Computed values

Within optB88-vdW//r2SCAN+rVV10, bis(ethylcyclopentadienyl)ruthenium adsorbed on a full inhibitor layer of methanesulfonic acid (bound by MeSO3H → CH3SO3* + ½ H2; 5.7 per nm²), less one molecule per cell, on clean Ru(0001) surface (1.57 nm² surface unit cell) (remark: not checked against measurements) is found to have a non-dissociative adsorption energy (negative if bound) of -1.01 eV.
Cl_i in low-density a-InGaZnO$_{4}$ (ρ = 5.24 g/cm³) (at a site hosting a chloride anion at q = -1, Cl coordinated to Zn (2.41 Å) and In (2.63 Å), E$_{F}$ = E$_{C}$, ½Cl$_{2}$ reference) was studied in HISS (remark: a learned potential made the glass; not checked against measurements; one site in one model), where its formation energy of the defect in the -1 charge state equals -1.65 eV.
The reaction O-[C4H12NSi]* + WCl5 → O-WCl4* + [C4H12NSi]Cl at a full inhibitor layer of bis(dimethylamino)dimethylsilane (bound by SiMe2(NMe2)2 + H* → SiC4H12N* + C2H7N; 2.1 per nm²), less one molecule per cell, on non-crystalline SiO$_{2}$ with 4.1 surface OH groups per square nanometer (1.45 nm² surface unit cell) was studied in r2SCAN+rVV10 (remark: not checked against measurements; one patch of a glass that a learned potential made; the reference layer relaxed to a lower form; the slab has a lower form), where its apparent barrier (transition state vs. separated reactants) equals 1.29 eV, its activation barrier from the adsorbed state equals 2.23 eV, its ΔE, separated reactants → adsorbed products equals -0.39 eV and its reaction energy from the separated reactants to the separated products equals 0.49 eV.